Computed values

W(C2H4)F5(ads) on W(110)
functional: rev-vdW-DF2
remark: a bond is so stretched that an adsorbate may be little more than its pieces
longest tungsten-fluorine bond length in the adsorbate: 2.10 Å